{"compound": "ScGeSbO6", "space_group": "P42nm", "system": "Mg on Sc's site", "method": "r²SCAN with HSE06 band edges", "remark": "further charges may be stable", "number of unpaired electrons (q = 0)": 1, "number of unpaired electrons (q = -1)": 0.00}
{"compound": "NaFe(SO4)F·2H2O", "space_group": "P21/m", "system": "(100) surface, ending in 2 H over Na", "method": "r²SCAN+U", "vertical relaxation of surface hydrogen (negative towards the centre of the slab) [Å]": -0.80}
{"compound": "(0 1 0) AgAsS surface", "space_group": "#62", "system": "terminated by AgAsS over AgAsS, from the bulk band edges", "method": "r²SCAN", "electron affinity [eV]": 4.90}
{"compound": "(1 1 0) Ag2Al2Te3S surface", "space_group": "#5", "system": "terminated by Ag over Te, from the bulk band edges", "method": "HSE06", "electron affinity [eV]": 3.50}
{"compound": "zinc metaarsenite", "space_group": "#14", "system": "Dy at the Zn position (Dy_Zn)", "method": "r²SCAN+rVV10 with HSE06 band edges", "non-4f unpaired-electron count for net charge +1": 0.00, "non-4f unpaired-electron count for net charge 0": 1, "non-4f unpaired-electron count for net charge -1": 0.00}
{"compound": "K4OBr2", "space_group": "I4/mmm", "system": "(001) surface, ending in K over Br", "method": "r²SCAN+rVV10", "tensile surface stress τ averaged over in-plane directions [N/m]": 0.1}
{"compound": "Ca4Se3", "space_group": "#166", "method": "r²SCAN+rVV10", "E_exf [meV/Å²]": 94.4, "exfoliation energy [meV atom⁻¹]": 200, "monolayer density of states at the Fermi level [per eV per atom]": 0.50, "Φ_monolayer [eV]": 3.83, "layer thickness z_max − z_min from atomic coordinates [Å]": 10.42}
{"compound": "K2AuBi", "space_group": "Cmcm", "system": "(110) surface, ending in K over Bi", "method": "r²SCAN+rVV10", "surface energy [J/m²]": 0.38}
{"compound": "(0 0 1) URhGa5 surface", "space_group": "#123", "system": "terminated by a half-occupied layer of Rh over 2 Ga", "method": "r²SCAN", "work function Φ [eV]": 4.45}
{"compound": "BiScO4", "space_group": "Cmmm", "system": "interstitial H, in equilibrium with the phases into which the crystal would decompose", "method": "r²SCAN with HSE06 band edges", "defect formation energy at mid-gap [eV]": -0.33}
{"compound": "LaZnAsO", "space_group": "R-3m", "system": "(10-11) surface, ending in Zn over As and O", "method": "r²SCAN", "computed band gap at the surface [eV]": 0.68}
{"compound": "In2MoO4(TeO3)2", "space_group": "#14", "system": "Te-on-Mo antisite (Te_Mo)", "method": "r²SCAN+rVV10 with HSE06 band edges", "remark": "further charges may be stable", "trap level Et − Ev (+4/0) [eV]": 1.25, "trap depth Ec − Et (+4/0) [eV]": 2.67, "trap level Et − Ev (0/-2) [eV]": 2.57, "trap depth Ec − Et (0/-2) [eV]": 1.35, "trap level Et − Ev (-2/-3) [eV]": 3.15, "trap depth Ec − Et (-2/-3) [eV]": 0.77}
{"compound": "argutite (germanium dioxide)", "system": "F at the O position neighboring Ga at the Ge position (F_O–Ga_Ge)", "method": "HSE06", "remark": "shallow levels aren't counted", "sole stable charge state q [e]": 0}
{"compound": "antiperovskite Ca3SnO", "space_group": "#221", "system": "N at the Sn position (N_Sn)", "method": "r²SCAN with HSE06 band edges", "number of unpaired electrons (q = +1)": 0.00, "number of unpaired electrons (q = 0)": 1}
{"compound": "Ti4TaN4", "space_group": "I4/m", "system": "(101) surface, ending in Ti over N and Ti", "method": "r²SCAN", "vertical relaxation of surface titanium (negative towards the centre of the slab) [Å]": -0.23}
{"compound": "(1 0 3) YMn2Si2 surface", "space_group": "#139", "system": "terminated by Mn over Si", "method": "r²SCAN", "vertical relaxation of surface manganese (negative towards the centre of the slab) [Å]": -0.09}
{"compound": "rhombohedral aluminum carbide", "system": "Si at the Al position (Si_Al), site 6c at 0 0 0.13, in the growth that favours it most", "method": "r²SCAN with HSE06 band edges", "remark": "further charges may be stable", "defect formation energy at mid-gap [eV]": -0.08}
{"compound": "(-1 2 1) Cs(C2HO4)(C2H2O4)·2H2O surface", "space_group": "#2", "system": "terminated by O over O and H, from the bulk band edges", "method": "r²SCAN+rVV10", "electron affinity [eV]": 3.38}
{"compound": "YWN3", "space_group": "C2/c", "method": "r²SCAN with HSE06 band edges", "p-type pinning energy E_pin(p) − E_VBM [eV]": 1.38, "n-type doping limit (E_CBM − EF) [eV]": -0.23}
{"compound": "InAlSb2", "space_group": "#115", "system": "Al vacancy hopping, ion charge: 3, path: the easiest", "method": "r²SCAN+rVV10 on a learned potential's paths", "diffusion barrier [eV]": 1.80}
{"compound": "(1 0 1) AgAlSeS surface", "space_group": "#24", "system": "terminated by Se over Al, from the bulk band edges", "method": "HSE06", "electron affinity [eV]": 3.97}
{"compound": "(1 0 0) cesium fluorosulfate surface", "space_group": "#14", "system": "terminated by O over O and CsS, from the bulk band edges", "method": "r²SCAN", "ionization potential [eV]": 7.38}
{"compound": "(0 1 1) SrZn2 surface", "space_group": "#74", "system": "terminated by Sr over Zn", "method": "r²SCAN", "tensile surface stress τ averaged over in-plane directions [N/m]": 0.9}
{"compound": "(1 0 0) V-phase Sc2AlSi2 surface", "system": "terminated by Si over Sc", "method": "r²SCAN", "work function Φ [eV]": 3.98}
{"compound": "θ-alumina", "system": "Be at the Al position (Be_Al), site 4i at 0.09 0 0.3", "method": "HSE06", "remark": "further charges may be stable", "ZPL position for electron capture by a center of charge 0 [eV]": 5.45, "dFC (electron capture, initial charge state 0) [eV]": 1.62, "mean phonon energy ħω for electron capture at q = 0 [meV]": 76, "Huang–Rhys factor S (lower bound, electron capture, q = 0)": 21.4, "classical energy barrier to non-radiative electron capture by the defect in charge state 0 [eV]": 2.26, "emission maximum assuming radiative electron capture by a center of charge 0 [eV]": 3.83}
{"compound": "GaAl3N4", "space_group": "Pm", "system": "N vacancy, site 1a at 0.88 0 0.34", "method": "DD-RSH-CAM", "remark": "further charges may be stable", "trap level Et − Ev (+3/+2) [eV]": 1.22, "trap depth Ec − Et (+3/+2) [eV]": 4.48, "trap level Et − Ev (+2/+1) [eV]": 1.34, "trap depth Ec − Et (+2/+1) [eV]": 4.35, "trap level Et − Ev (+1/0) [eV]": 4.55, "trap depth Ec − Et (+1/0) [eV]": 1.14}
{"compound": "(1 2 0) perovskite MnVO3 surface", "space_group": "#62", "system": "terminated by O (out of MnO2) over O, MnO (out of MnO2) and 2 V", "method": "r²SCAN", "tensile surface stress τ averaged over in-plane directions [N/m]": 0.2}
{"compound": "BiInO4", "space_group": "P2/c", "system": "(110) surface, ending in 2 O over BiIn", "method": "r²SCAN", "tensile surface stress τ averaged over in-plane directions [N/m]": -0.8}
{"compound": "Mg6ZrO8", "space_group": "#225", "system": "H in an interstitial position (H_i)", "method": "r²SCAN with HSE06 band edges", "remark": "The perfect crystal gains by a distortion that a defect or a carrier set off in another calculation, so it is probably unstable at 0 K, and these numbers are for the undistorted form", "trap level Et − Ev (+1/0) [eV]": 4.79, "trap depth Ec − Et (+1/0) [eV]": 1.43}
{"compound": "(1 0 1) In2Se2S surface", "space_group": "#109", "system": "terminated by a half-occupied layer of In over 3 Se, from the bulk band edges", "method": "HSE06", "electron affinity [eV]": 3.36}
{"compound": "eta-carbide-type Ti4Ni2O", "system": "dilute solid solution of bismuth", "method": "r²SCAN", "remark": "it replaces Ni; with a chemical potential of -0.94 eV for the replaced atom", "solution enthalpy referenced to the pure solute element [eV]": 0.88}
{"compound": "Sr4Se3S", "space_group": "#166", "system": "missing S atom (v_S)", "method": "r²SCAN+rVV10 with HSE06 band edges", "remark": "further charges may be stable", "free-to-bound emission linewidth at room temperature (electron capture in charge state +2) [eV]": 0.43}